Computed values

m-MgB$_{12}$C$_{2}$
functional: r²SCAN
average frequency weighted by the Mg partial VDOS: 273 cm^-1
average frequency weighted by the B partial VDOS: 744 cm^-1
average frequency weighted by the C partial VDOS: 757 cm^-1

hexagonal CaAl$_{2}$P$_{2}$ (space group P6$_{3}$/mmc, #194), at 300 kelvin
functional: r²SCAN
cutoff frequency for 50% of the phonon heat transport: 117 cm^-1
cutoff frequency for 90% of the phonon heat transport: 207 cm^-1

orthorhombic Ba$_{4}$AlSbO$_{8}$ (space group Cmmm, #65)
functional: HSE
electronic contribution to the dielectric constant: 3.75
real part of the refractive index: 1.94
birefringence magnitude: 0.009
reflectance R (hν < E$_{g}$): 0.102
electronic polarizability α$_{e}$: 24.5 Å³ per formula unit

Ca2LuNbO6 (space group P21/c), electrons
functional: r²SCAN + spin-orbit coupling
thermopower at 900 K for a doping level of 1e+18 cm⁻³: -780 μV K⁻¹
thermopower at 900 K for a doping level of 1e+19 cm⁻³: -582 μV K⁻¹
thermopower at 900 K for a doping level of 1e+20 cm⁻³: -386 μV K⁻¹
thermopower at 900 K for a doping level of 1e+21 cm⁻³: -198 μV K⁻¹

orthorhombic Pr$_{2}$ZrS$_{5}$ (space group Pnma, #62)
functional: r²SCAN
maximum phonon frequency: 347 cm^-1
frequency of the uppermost LO branch as q → 0: 346 cm^-1
average phonon frequency: 198 cm^-1
Debye temperature from the mean lattice vibrational frequency: 380 K
max. phononic bandgap width: 0 cm^-1
zero-point vibrational energy: 36.9 meV/atom

orthorhombic Sb$_{2}$Se$_{3}$ (space group Fdd2, #43), holes
functional: HSE06 + spin-orbit coupling
maximum S²σ/τ at room temperature for abs(S) ≥ 100 μV/K: 8.5 ×10¹⁰ W/(m K² s)

orthorhombic CoNb$_{2}$O$_{6}$ (space group Pbcn, #60)
functional: r²SCAN+U and HSE06
highest polar LO phonon frequency: 879 cm^-1

tetragonal SrGe$_{2}$P$_{2}$ (space group P4$_{2}$mc, #105), at 300 kelvin
functional: r²SCAN
κ$_{lat}$ (a axis): 1.6 W m-1 K-1
phonon thermal conductivity along b: 1.6 W m-1 K-1
phonon thermal conductivity parallel to c: 1.5 W m-1 K-1